HSE run on alpha-Al2O3, calcium-for-aluminum substitution neighboring a gallium-for-aluminum substitution (Ca_Al–Ga_Al), charge 0, spin 1/2, about C1 symmetry, nucleus: Ca with 6 O at 2.08 to 2.32 Å, part of the defect, 4.13 Å from the atom with the most spin finished: quadrupole coupling constant e²qQ/h of ⁴³Ca = -4.78 MHz, electric field gradient asymmetry parameter = 0.47, atomic spin population (Voronoi partitioning) = 0.012 electrons, net s-electron spin within the atom's projector augmented-wave sphere = 0.002 electrons, l = 1 component of the spin population in the atom's PAW sphere = 0.005 electrons, integrated d spin density inside the atomic PAW sphere = 0.006 electrons
PBEsol on HSE06 geometries run on wurtzite AlN, calcium-for-aluminum substitution neighboring a magnesium-for-aluminum substitution (Ca_Al–Mg_Al), charge +1, spin 3/2, about Cs symmetry, nucleus: Ca with 5 N at 2.20 to 2.75 Å, part of the defect, 2.2 Å from the atom with the most spin (remark: a state with opposed spins is lower; the ground state is unsure) finished: quadrupole coupling constant e²qQ/h of ⁴³Ca = 2.61 MHz, atomic spin population (Voronoi partitioning) = 0.109 electrons
r2SCAN on HSE06 geometries run on m-HfO2, calcium-for-hafnium substitution neighboring a silicon-for-hafnium substitution (Ca_Hf–Si_Hf), charge -1, spin 1/2, about C1 symmetry, nucleus: Ca with 7 O at 2.19 to 2.78 Å, part of the defect, 2.78 Å from the atom with the most spin (remark: this charge is never the stable one) finished: quadrupole coupling constant e²qQ/h of ⁴³Ca = -6.04 MHz, atomic spin population (Voronoi partitioning) = 0.004 electrons
PBEsol on HSE06 geometries run on monoclinic ZrO2, calcium-for-zirconium substitution neighboring a nitrogen-for-oxygen substitution (Ca_Zr–N_O), charge +2, spin 1/2, on the O site with 3 Zr at a mean 2.09 Å, about C1 symmetry, nucleus: Ca with 6 O at 2.17 to 2.37 Å and 1 N at 2.94 Å, part of the defect, 2.94 Å from the atom with the most spin finished: quadrupole coupling constant e²qQ/h of ⁴³Ca = -3.11 MHz, atomic spin population (Voronoi partitioning) = 0.000 electrons